Simulation summary

| Compound | Space group | Method | Mixing energy relative to PbGaAlSe4 and BaGaAlSe4 in the P4/nbm structure [meV per atom] |
|---|---|---|---|
| BaPbGa2Al2Se8 | P422 | r2SCAN+rVV10 | 3.640 |